With r2SCAN with half a core hole, we obtain for an O atom (neighbours Ga at 1.85 Å (which has 5 O), Ga at 1.95 Å (6 O), In at 2.16 Å (5 O)) in amorphous indium gallium zinc oxide with an atomic ratio of In:Ga:Zn = 3:1:1 (quenched structure 8, no defects, broadening of 1 eV, energy axis shifted so the ZnO peak matches experiment) (remark: such values missed their lab check; a learned potential made the glass) a photon energy at which the O K-edge absorption cross section first reaches 0.25 Mb of 531.98 eV, a spectral centroid Ec of the oxygen K-edge absorption in the range 528 to 548 eV of 538.98 eV, an oxygen K-edge absorption peak energy (1st of 4 peaks) of 534.4 eV, an absorption peak position E_peak at the O K edge (peak 2 of 4) of 537.0 eV, an energy position of peak 3 of 4 in the O K-edge absorption spectrum of 539.4 eV and an O K-edge XANES peak energy (peak 4 of 4) of 541.6 eV.
With r2SCAN with half a core hole, we obtain for an O atom (neighbours Ga at 1.87 Å (which has 4 O), In at 2.10 Å (6 O), In at 2.13 Å (6 O)) in amorphous In-Ga oxide (In:Ga = 2:1) (defect-free, quenched sample 5, rearranged to a lower form, 1 eV broadening, energy scale calibrated to ZnO's measured peak) (remark: such values missed their lab check; a learned potential made the glass) a photon energy at which the O K-edge absorption cross section first reaches 0.25 Mb of 531.77 eV, a spectral centroid Ec of the oxygen K-edge absorption in the range 528 to 548 eV of 538.70 eV, an oxygen K-edge absorption peak energy (1st of 4 peaks) of 533.6 eV, an absorption peak position E_peak at the O K edge (peak 2 of 4) of 535.6 eV, an energy position of peak 3 of 4 in the O K-edge absorption spectrum of 537.6 eV and an O K-edge XANES peak energy (peak 4 of 4) of 541.1 eV.
Calculations on an O atom (neighbours Ga at 1.88 Å (which has 4 O), Ga at 1.98 Å (4 O), Zn at 2.00 Å (4 O)) in amorphous Ga-Zn mixed oxide with a molar Ga-to-Zn ratio of 5:1 (quenched structure 8, no defects, broadening of 1 eV, energy axis shifted so the ZnO peak matches experiment) with r2SCAN with half a core hole (remark: such values missed their lab check; a learned potential made the glass) yield a photon energy at which the O K-edge absorption cross section first reaches 0.25 Mb of 532.43 eV, a spectral centroid Ec of the oxygen K-edge absorption in the range 528 to 548 eV of 538.93 eV, an oxygen K-edge absorption peak energy (1st of 3 peaks) of 534.9 eV, an absorption peak position E_peak at the O K edge (peak 2 of 3) of 538.7 eV and an energy position of peak 3 of 3 in the O K-edge absorption spectrum of 543.5 eV.
With r2SCAN with half a core hole, we obtain for an O atom (neighbours Zn at 1.87 Å (which has 4 O), Zn at 1.88 Å (4 O), Zn at 1.93 Å (4 O); 2.94 Å from the defect) at an O vacancy (charge 0; the missing O was bonded to 2 In and 1 Zn; nearest metals In at 2.0 Å, In at 2.1 Å, Zn at 2.6 Å, Zn at 2.8 Å and Zn at 3.4 Å) in amorphous In-Zn mixed oxide with a molar In-to-Zn ratio of 1:3 (broadening of 1 eV, energy axis shifted so the ZnO peak matches experiment) (remark: such values missed their lab check; a learned potential made the glass; it may ionize in a larger cell) a photon energy at which the O K-edge absorption cross section first reaches 0.25 Mb of 531.42 eV, a spectral centroid Ec of the oxygen K-edge absorption in the range 528 to 548 eV of 539.09 eV, an oxygen K-edge absorption peak energy (1st of 4 peaks) of 534.0 eV, an absorption peak position E_peak at the O K edge (peak 2 of 4) of 536.0 eV, an energy position of peak 3 of 4 in the O K-edge absorption spectrum of 542.6 eV and an O K-edge XANES peak energy (peak 4 of 4) of 546.4 eV.
With LAK with a full core hole on r2SCAN geometries, we obtain for the mean spectrum of 8 random O atoms in amorphous InGaZnO4 (cooled at 3 K/ps) (defect-free, quenched sample 6, 1 eV broadening, energy scale calibrated to ZnO's measured peak) (remark: such values missed their lab check; a learned potential made the glass) a photon energy at which the O K-edge absorption cross section first reaches 0.25 Mb of 531.99 eV, a spectral centroid Ec of the oxygen K-edge absorption in the range 528 to 548 eV of 538.44 eV and an oxygen K-shell absorption peak energy Ep (only peak) of 534.4 eV.
Calculations on an O atom (neighbours Ga at 1.87 Å (which has 4 O), Zn at 2.00 Å (4 O), Zn at 2.06 Å (3 O), Zn at 2.08 Å (4 O)) in amorphous Ga-Zn oxide (Ga:Zn = 1:5) (defect-free, quenched sample 1, 1 eV broadening, energy scale calibrated to ZnO's measured peak) with LAK with a full core hole on r2SCAN geometries (remark: such values missed their lab check; a learned potential made the glass) yield a photon energy at which the O K-edge absorption cross section first reaches 0.25 Mb of 532.23 eV, a spectral centroid Ec of the oxygen K-edge absorption in the range 528 to 548 eV of 538.39 eV, an oxygen K-edge absorption peak energy (1st of 2 peaks) of 535.7 eV and an absorption peak position E_peak at the O K edge (peak 2 of 2) of 537.2 eV.
Calculations on an O atom (neighbours Ga at 1.86 Å (which has 4 O), Ga at 1.90 Å (5 O), In at 2.10 Å (6 O)) in amorphous In-Ga mixed oxide with a molar In-to-Ga ratio of 1:1 (quenched structure 7, no defects, broadening of 1 eV, energy axis shifted so the ZnO peak matches experiment) with LAK with a full core hole on r2SCAN geometries (remark: such values missed their lab check; a learned potential made the glass) yield a photon energy at which the O K-edge absorption cross section first reaches 0.25 Mb of 532.50 eV, a spectral centroid Ec of the oxygen K-edge absorption in the range 528 to 548 eV of 538.97 eV, an oxygen K-edge absorption peak energy (1st of 2 peaks) of 534.3 eV and an absorption peak position E_peak at the O K edge (peak 2 of 2) of 538.6 eV.
Calculations on an O atom (neighbours Ga at 1.81 Å (which has 4 O), Ga at 1.84 Å (4 O), Zn at 2.11 Å (4 O); 3.52 Å from the defect) at an O vacancy (charge +2; the missing O was bonded to 2 Ga and 1 Zn; nearest metals Zn at 2.5 Å, Ga at 2.9 Å, Ga at 2.9 Å, Zn at 2.9 Å and Ga at 3.1 Å) in amorphous Ga-Zn mixed oxide with a molar Ga-to-Zn ratio of 1:1 (broadening of 1 eV, energy axis shifted so the ZnO peak matches experiment) with LAK with a full core hole on r2SCAN geometries (remark: such values missed their lab check; a learned potential made the glass; includes a lasting rearrangement of the glass) yield a photon energy at which the O K-edge absorption cross section first reaches 0.25 Mb of 532.08 eV, a spectral centroid Ec of the oxygen K-edge absorption in the range 528 to 548 eV of 538.46 eV, an oxygen K-edge absorption peak energy (1st of 3 peaks) of 534.5 eV, an absorption peak position E_peak at the O K edge (peak 2 of 3) of 538.0 eV and an energy position of peak 3 of 3 in the O K-edge absorption spectrum of 541.5 eV.
With r2SCAN with half a core hole, we obtain for an O atom (neighbours Zn at 1.96 Å (which has 4 O), In at 2.17 Å (6 O), In at 2.20 Å (6 O), In at 2.22 Å (6 O)) in amorphous indium gallium zinc oxide with an atomic ratio of In:Ga:Zn = 2:1:3 (quenched structure 1, no defects, broadening of 1 eV, energy axis shifted so the ZnO peak matches experiment) (remark: such values missed their lab check; a learned potential made the glass) a photon energy at which the O K-edge absorption cross section first reaches 0.25 Mb of 531.78 eV, a spectral centroid Ec of the oxygen K-edge absorption in the range 528 to 548 eV of 538.44 eV, an oxygen K-edge absorption peak energy (1st of 3 peaks) of 533.8 eV, an absorption peak position E_peak at the O K edge (peak 2 of 3) of 539.1 eV and an energy position of peak 3 of 3 in the O K-edge absorption spectrum of 545.5 eV.
With r2SCAN with a full core hole, we obtain for the mean spectrum of 8 random O atoms in amorphous In-Zn mixed oxide with a molar In-to-Zn ratio of 5:1 (quenched structure 5, no defects, broadening of 1 eV, energy axis shifted so the ZnO peak matches experiment) (remark: such values missed their lab check; a learned potential made the glass) a photon energy at which the O K-edge absorption cross section first reaches 0.25 Mb of 531.40 eV, a spectral centroid Ec of the oxygen K-edge absorption in the range 528 to 548 eV of 538.34 eV, an oxygen K-edge absorption peak energy (1st of 2 peaks) of 533.5 eV and an absorption peak position E_peak at the O K edge (peak 2 of 2) of 538.2 eV.
With r2SCAN with a full core hole, we obtain for an O atom (neighbours Zn at 1.95 Å (which has 4 O), Ga at 1.98 Å (5 O), Zn at 2.08 Å (4 O), In at 2.48 Å (6 O)) in amorphous indium gallium zinc oxide with an atomic ratio of In:Ga:Zn = 1:1:2 (quenched structure 6, no defects, broadening of 1 eV, energy axis shifted so the ZnO peak matches experiment) (remark: such values missed their lab check; a learned potential made the glass) a photon energy at which the O K-edge absorption cross section first reaches 0.25 Mb of 531.94 eV, a spectral centroid Ec of the oxygen K-edge absorption in the range 528 to 548 eV of 538.33 eV, an oxygen K-edge absorption peak energy (1st of 2 peaks) of 533.8 eV and an absorption peak position E_peak at the O K edge (peak 2 of 2) of 545.5 eV.
With r2SCAN with a full core hole, we obtain for an O atom (neighbours Ga at 1.81 Å (which has 4 O), Ga at 1.92 Å (5 O), Ga at 1.97 Å (5 O)) in amorphous indium gallium zinc oxide with an atomic ratio of In:Ga:Zn = 1:4:1 (quenched structure 8, no defects, broadening of 1 eV, energy axis shifted so the ZnO peak matches experiment) (remark: such values missed their lab check; a learned potential made the glass) a photon energy at which the O K-edge absorption cross section first reaches 0.25 Mb of 532.19 eV, a spectral centroid Ec of the oxygen K-edge absorption in the range 528 to 548 eV of 538.88 eV, an oxygen K-edge absorption peak energy (1st of 2 peaks) of 534.6 eV and an absorption peak position E_peak at the O K edge (peak 2 of 2) of 539.3 eV.
Calculations on an O atom (neighbours Ga at 1.81 Å (which has 4 O), Zn at 1.88 Å (4 O), Zn at 2.06 Å (5 O)) in amorphous Ga-Zn mixed oxide with a molar Ga-to-Zn ratio of 1:2 (quenched configuration 6, free of defects, after an energy-lowering rearrangement, broadening width 1 eV, measured ZnO peak used as the energy calibration standard) with r2SCAN with half a core hole (remark: such values missed their lab check; a learned potential made the glass) yield a photon energy at which the O K-edge absorption cross section first reaches 0.25 Mb of 531.96 eV, a spectral centroid Ec of the oxygen K-edge absorption in the range 528 to 548 eV of 539.08 eV, an oxygen K-edge absorption peak energy (1st of 3 peaks) of 534.5 eV, an absorption peak position E_peak at the O K edge (peak 2 of 3) of 541.3 eV and an energy position of peak 3 of 3 in the O K-edge absorption spectrum of 543.6 eV.
Calculations on an O atom (of a hydroxyl; neighbours Ga at 1.89 Å (which has 4 O), In at 2.22 Å (6 O); H at 0.966 Å; 0.97 Å from the defect) at interstitial H (charge +1; as a hydroxyl; nearest metals Ga at 2.5 Å, In at 2.7 Å, In at 3.0 Å, In at 3.3 Å and Zn at 3.5 Å) in amorphous In-Ga-Zn oxide (In:Ga:Zn = 2:1:1) (1 eV broadening, energy scale calibrated to ZnO's measured peak) with r2SCAN with a full core hole (remark: such values missed their lab check; a learned potential made the glass) yield a photon energy at which the O K-edge absorption cross section first reaches 0.25 Mb of 533.95 eV, a spectral centroid Ec of the oxygen K-edge absorption in the range 528 to 548 eV of 539.40 eV, an oxygen K-edge absorption peak energy (1st of 2 peaks) of 535.7 eV and an absorption peak position E_peak at the O K edge (peak 2 of 2) of 541.0 eV.
Calculations on an O atom (neighbours Ga at 1.94 Å (which has 5 O), Ga at 2.03 Å (6 O), In at 2.16 Å (5 O), In at 2.36 Å (6 O)) in amorphous In-Ga mixed oxide with a molar In-to-Ga ratio of 1:2 (quenched structure 7, no defects, broadening of 1 eV, energy axis shifted so the ZnO peak matches experiment) with r2SCAN with a full core hole (remark: such values missed their lab check; a learned potential made the glass) yield a photon energy at which the O K-edge absorption cross section first reaches 0.25 Mb of 532.01 eV, a spectral centroid Ec of the oxygen K-edge absorption in the range 528 to 548 eV of 538.47 eV, an oxygen K-edge absorption peak energy (1st of 3 peaks) of 534.8 eV, an absorption peak position E_peak at the O K edge (peak 2 of 3) of 538.5 eV and an energy position of peak 3 of 3 in the O K-edge absorption spectrum of 546.8 eV.
Calculations on an O atom (neighbours Ga at 1.88 Å (which has 4 O), Ga at 1.90 Å (4 O), Zn at 2.04 Å (4 O), In at 2.29 Å (5 O)) in amorphous indium gallium zinc oxide with an atomic ratio of In:Ga:Zn = 2:1:2 (quenched structure 5, no defects, broadening of 1 eV, energy axis shifted so the ZnO peak matches experiment) with r2SCAN with a full core hole (remark: such values missed their lab check; a learned potential made the glass) yield a photon energy at which the O K-edge absorption cross section first reaches 0.25 Mb of 532.90 eV, a spectral centroid Ec of the oxygen K-edge absorption in the range 528 to 548 eV of 538.88 eV, an oxygen K-edge absorption peak energy (1st of 2 peaks) of 535.5 eV and an absorption peak position E_peak at the O K edge (peak 2 of 2) of 537.5 eV.